First-principles data

AgCuS₄SiZn [Pc] / PBEsol / hole effective mass (harmonic mean over directions): 0.641 m_e / enthalpy of mixing ΔH_mix from the Pmn21 end members Cu₂ZnSiS₄ and Ag₂ZnSiS₄: 6.286 meV atom⁻¹
Ge₇Se₇SnTe [Pmm2], neutral Ge vacancy (site 1 of 5), periodic cell with 32 atoms / HSE06 / calculated largest Eg near the Fermi energy: 0.229 eV / calculated energy separation between the highest filled and lowest empty states: 0.000 eV
HfSnTe₄ [P3m1], In on the Sn site, 1 in every 4 substituted / r2SCAN+rVV10 / D(E) averaged from about 0.4 eV below to about 0.4 eV above EF: 0.307 states/eV per atom
Au₆BiSn₂ [C2/c] / HSE06 / calculated band gap: 0.00 eV
Ti8C5 [R-3m], Zr substituting for Ti (4-fold site), 12.5% Zr / r2SCAN / lattice parameter along the a axis: 6.212 angstrom / c: 15.11 angstrom / ⟨dNN⟩ (dopant site, 4-fold coordination): 2.272 angstrom / volume change per atom: 4.054 %
Hf₃S₄Se₂, isolated sheet / HISS (remark: doubtful) / EA: 4.78 eV
InIrMg₂O₆ [R3], Ru on the Ir site, 1 in every 4 substituted / r2SCAN+rVV10 (remark: not the ground state; doubtful: the cells may differ in a second way, such as a distortion that only some of them made, so their differences needn't come from the stated change) / substitution energy: -1.39 eV
Ca₂IrNi₄Sb₃ [C222], Fe on the Ni site (site 3 of 3), 1 in every 12 substituted / PBEsol / D(E) averaged from about 0.4 eV below to about 0.4 eV above EF: 0.803 states/eV per atom / electron spin polarization in an energy window around EF: 1.36 % / net μ_spin per cell: 2.028 μB / maximum site-projected spin moment: 1.367 μB
Ca4AlSn3 [C2/c], Sc substituting for Ca, 1 in 16 / HSE06 / D(E) averaged from about 0.4 eV below to about 0.4 eV above EF: 0.237 states/eV per atom
ZrTaAlC [P63mc] / SevenNet-l3i5 (machine-learned potential) / compression modulus: 144 GPa
TiV₅, (110) slab, film thickness ~14 Å, {211}-oriented with respect to the parent cubic axes, Nb in place of the outermost V / LDA / work function: 3.49 eV
AuSiSr [P3m1], neutral Au vacancy, 54-atom supercell, referenced to the pure elements / WC (remark: doubtful: it includes the strain energy of another functional's geometry) / defect formation energy: 2.38 eV
post-perovskite calcium iridate, Fe on the Ir site, 1 in every 6 substituted / PBEsol / D(E) averaged from about 0.4 eV below to about 0.4 eV above EF: 0.523 states/eV per atom / electron spin polarization in an energy window around EF: -2.03 % / net μ_spin per cell: 2.98 μB / maximum site-projected spin moment: 3.071 μB
CsCl-type cobalt aluminide, Pb on the Al site, 1 in every 16 substituted / optB88-vdW / D(E) averaged from about 0.4 eV below to about 0.4 eV above EF: 0.590 states/eV per atom
IrTa(001) slab [Pmma], d_slab = 14.4 Å / HSE12s / D(E) averaged from about 0.4 eV below to about 0.4 eV above EF: 0.647 states/eV per atom
CrCuO₃SSr₂(100) slab [P4/nmm], d_slab = 3.9 Å / r2SCAN+rVV10 / maximum site-projected spin moment: 2.409 μB
In₂Se₃Zr [P2₁/m] / sX-LDA (remark: doubtful: the gap is so narrow that the bands may be crossed or inverted) / calculated band gap: 0.09 eV
A-gadolinium oxide(112̄0) slab, d_slab = 7.4 Å / r2SCAN (remark: doubtful: it includes the strain energy of another functional's geometry) / γ_surf: 1.44 J/m2
InMg₇ [Fm3̄m], Sn on the In site, 1 in every 8 substituted / optB88-vdW (remark: doubtful: it includes the strain energy of another functional's geometry) / substitution energy: 0.08 eV
Be₂CdSe₃ [Cc] / HSE06 / lattice parameter along the a axis: 6.670 angstrom / unit-cell edge length b: 11.67 angstrom / c: 6.602 angstrom / ρ: 4.995 g/cm³ / average nearest-neighbour interatomic distance: 2.292 angstrom / conventional-cell β: 108.1 degrees
GeIrTi(001) slab [Pnma], d_slab = 14.7 Å / PBEsol / γ_surf: 2.37 J/m2
AgCu₃Pd₂(101) slab [P4/mmm], d_slab = 5.7 Å / r2SCAN / D(E) averaged from about 0.2 eV below to about 0.2 eV above EF: 0.317 states/eV per atom
Co2AuSn4 [R-3m], Ni substituting for Co, 1 in 8 / PBEsol / substitution energy: -0.47 eV
ordered RhAs₀.₅Sb₀.₅(001) slab [P2₁/c], d_slab = 11.5 Å / EV93 / work function: 4.22 eV